rutile tin dioxide [P4_2/mnm], substitutional calcium impurity at the tin site (Ca_{Sn}), charge -1, spin 1/2, about Cs symmetry, nucleus: Ca with 6 O at 2.19 to 2.37 Å, part of the defect, 2.37 Å from the atom with the most spin
functional: DD-PBE0 on HSE06 geometries
remark: the isotropic part lacks core polarization
⁴³Ca Fermi contact coupling: 2.37 MHz
anisotropic ⁴³Ca hyperfine constant b (A∥ = a + 2b): -0.11 MHz